First-principles data

## rhombohedral Ge2MnTe4 (R3m), atomically thin sheet, 2 layers
rev-vdW-DF2 results
mean nearest-neighbour (NN) spacing: 2.753 Å
distance between the outermost atomic planes: 24.02 Å
average layer-to-layer distance: 13.45 Å

## RhGe (Pnma), (001) surface, 6.5 Å film
PBE results
mean nearest-neighbour (NN) spacing: 2.462 Å
vertical distance between the film's topmost and bottommost nuclei: 5.449 Å
separation of the closest pair of atoms: 2.459 Å

## rhombohedral HfNb2VC4(11-20) slab (R3m), 6.3 Å film
PBE results
mean nearest-neighbour (NN) spacing: 2.070 Å
vertical distance between the film's topmost and bottommost nuclei: 4.821 Å
separation of the closest pair of atoms: 1.924 Å

## tetragonal Sr2Bi(100) slab (I4/mmm), 5.0 Å film
PBEsol results
mean nearest-neighbour (NN) spacing: 3.315 Å
vertical distance between the film's topmost and bottommost nuclei: 4.367 Å
separation of the closest pair of atoms: 3.266 Å

## Ni2Cu3 (C2/m), (100) surface, 3.6 Å film
PBEsol results
mean nearest-neighbour (NN) spacing: 2.381 Å
vertical distance between the film's topmost and bottommost nuclei: 2.420 Å
separation of the closest pair of atoms: 2.298 Å

## rhombohedral Ga3Al2PAs4(11-20) slab (R3m), 4.0 Å film
PBE results
mean nearest-neighbour (NN) spacing: 2.391 Å
vertical distance between the film's topmost and bottommost nuclei: 2.566 Å
separation of the closest pair of atoms: 2.307 Å

## orthorhombic CoNiSi2(100) slab (Pmn21), 4.8 Å film
PBE results
mean nearest-neighbour (NN) spacing: 2.243 Å
vertical distance between the film's topmost and bottommost nuclei: 3.067 Å
separation of the closest pair of atoms: 2.225 Å

## HfZrSe4, atomically thin sheet
PBEsol results
mean nearest-neighbour (NN) spacing: 2.660 Å
distance between the outermost atomic planes: 3.155 Å
a-axis lattice constant: 3.729 Å
lattice parameter b: 6.443 Å
mean nearest-neighbour (NN) distance of selenium for a coordination number of 3: 2.666 Å

## GaAlInN3 (P3m1), (11-20) surface, 4.6 Å film
PBEsol results
mean nearest-neighbour (NN) spacing: 2.059 Å
vertical distance between the film's topmost and bottommost nuclei: 3.503 Å
separation of the closest pair of atoms: 1.975 Å

## orthorhombic MnCoPdNi(110) slab (Pmm2), 6.3 Å film
PBEsol results
mean nearest-neighbour (NN) spacing: 2.442 Å
vertical distance between the film's topmost and bottommost nuclei: 4.504 Å
separation of the closest pair of atoms: 2.369 Å

## tetragonal WGeSi(100) slab (I4mm), 9.8 Å film
r²SCAN results
mean nearest-neighbour (NN) spacing: 2.591 Å
vertical distance between the film's topmost and bottommost nuclei: 8.349 Å
separation of the closest pair of atoms: 2.517 Å

## trigonal HfZr2S6(10-10) slab (P-3m1), 8.1 Å film
r²SCAN results
mean nearest-neighbour (NN) spacing: 2.443 Å
vertical distance between the film's topmost and bottommost nuclei: 7.336 Å
separation of the closest pair of atoms: 2.331 Å

## CoCuSbAs (P3m1), (11-20) surface, 3.8 Å film
PBEsol results
mean nearest-neighbour (NN) spacing: 2.340 Å
vertical distance between the film's topmost and bottommost nuclei: 2.777 Å
separation of the closest pair of atoms: 2.252 Å

## orthorhombic CoPt2Cu(110) slab (Pmmm), 6.5 Å film
PBEsol results
mean nearest-neighbour (NN) spacing: 2.576 Å
vertical distance between the film's topmost and bottommost nuclei: 4.392 Å
separation of the closest pair of atoms: 2.556 Å

## arsenopyrite (iron sulfarsenide), (001) surface plane, 10.7 Å film
PBE results
remark: doubtful
mean nearest-neighbour (NN) spacing: 2.220 Å
vertical distance between the film's topmost and bottommost nuclei: 8.876 Å
separation of the closest pair of atoms: 2.137 Å

## trigonal CaCd2As2(11-20) slab (P-3m1), 4.4 Å film
PBEsol results
mean nearest-neighbour (NN) spacing: 2.703 Å
vertical distance between the film's topmost and bottommost nuclei: 2.529 Å
separation of the closest pair of atoms: 2.646 Å

## Mg3Sn (P63/mmc), (0001) surface, 13.0 Å film
PBEsol results
mean nearest-neighbour (NN) spacing: 3.096 Å
vertical distance between the film's topmost and bottommost nuclei: 10.34 Å
separation of the closest pair of atoms: 3.081 Å

## tetragonal LiSbTe2(100) slab (P-421m), 14.6 Å film
PBEsol results
mean nearest-neighbour (NN) spacing: 2.881 Å
vertical distance between the film's topmost and bottommost nuclei: 13.32 Å
separation of the closest pair of atoms: 2.826 Å

## tantala (Ta2O5), thin film exposing the (010) face, about 13 Å thick, with S for the outermost O
PBEsol results
mean nearest-neighbour (NN) spacing: 2.043 Å
distance between the outermost atomic planes: 12.99 Å
substituent–host nearest-neighbor distance in the film: 2.320 Å

## gallium antimonide (GaSb), thin film exposing the (110) face, about 9 Å thick, with P for the outermost Sb
LDA results
mean nearest-neighbour (NN) spacing: 2.430 Å
distance between the outermost atomic planes: 6.195 Å
substituent–host nearest-neighbor distance in the film: 2.337 Å

## cubic LaIn3(111) slab (Pm-3m), 5.4 Å film
PBEsol results
mean nearest-neighbour (NN) spacing: 3.035 Å
vertical distance between the film's topmost and bottommost nuclei: 2.736 Å
separation of the closest pair of atoms: 2.988 Å

## hexagonal Cs6O2ICl(11-20) slab (P-6m2), 12.2 Å film
PBE results
mean nearest-neighbour (NN) spacing: 3.001 Å
vertical distance between the film's topmost and bottommost nuclei: 11.80 Å
separation of the closest pair of atoms: 2.744 Å

## Nb2WMo2 (R-3m), (0001) surface, 9.2 Å film
PBEsol results
mean nearest-neighbour (NN) spacing: 2.617 Å
vertical distance between the film's topmost and bottommost nuclei: 7.703 Å
separation of the closest pair of atoms: 2.479 Å

## orthorhombic In5P2Sb3(100) slab (Imm2), 6.6 Å film
r²SCAN results
mean nearest-neighbour (NN) spacing: 2.637 Å
vertical distance between the film's topmost and bottommost nuclei: 5.173 Å
separation of the closest pair of atoms: 2.522 Å

## monoclinic InScTe3 (Cm), atomically thin sheet, 2 layers
PBE+D3(BJ) results
mean nearest-neighbour (NN) spacing: 2.874 Å
distance between the outermost atomic planes: 16.96 Å
average layer-to-layer distance: 9.978 Å

## monoclinic InGaSeTe (Cm), atomically thin sheet, 1 layer
rev-vdW-DF2 results
mean nearest-neighbour (NN) spacing: 2.605 Å
distance between the outermost atomic planes: 3.510 Å
a-axis lattice constant: 4.035 Å
lattice parameter b: 10.69 Å

## trigonal TaVC(11-20) slab (P3m1), 4.5 Å film
PBE results
mean nearest-neighbour (NN) spacing: 2.024 Å
vertical distance between the film's topmost and bottommost nuclei: 3.029 Å
separation of the closest pair of atoms: 1.962 Å

## lanthanum monoselenide (LaSe), thin film exposing the (110) face, about 8 Å thick, with Pb for the outermost La
PBEsol results
mean nearest-neighbour (NN) spacing: 2.962 Å
distance between the outermost atomic planes: 6.749 Å
substituent–host nearest-neighbor distance in the film: 3.011 Å

## V2N3 (P-3m1), (10-10) surface, 7.2 Å film
PBEsol results
mean nearest-neighbour (NN) spacing: 1.684 Å
vertical distance between the film's topmost and bottommost nuclei: 5.900 Å
separation of the closest pair of atoms: 1.285 Å

## Ga4P2AsSb (R3m), (11-20) surface, 10.2 Å film
r²SCAN results
mean nearest-neighbour (NN) spacing: 2.392 Å
vertical distance between the film's topmost and bottommost nuclei: 9.209 Å
separation of the closest pair of atoms: 2.312 Å

## MnP-type molybdenum monoarsenide(001) slab (Pnma), 9.7 Å film
PBE results
mean nearest-neighbour (NN) spacing: 2.499 Å
vertical distance between the film's topmost and bottommost nuclei: 8.074 Å
separation of the closest pair of atoms: 2.428 Å

## CoPtNi (P4/nmm), (100) surface, 6.6 Å film
PBEsol results
mean nearest-neighbour (NN) spacing: 2.414 Å
vertical distance between the film's topmost and bottommost nuclei: 5.204 Å
separation of the closest pair of atoms: 2.308 Å